HSE06 run on trigonal Ti2TaMo3 (P3m1), (11-20) surface plane, 9.1 Å film finished: theoretical E_g = 0.0 eV
HSE06 run on Rb4IrO4 (C2/m) (remark: doubtful: two programs disagree under PBEsol) finished: theoretical E_g = 2.3 eV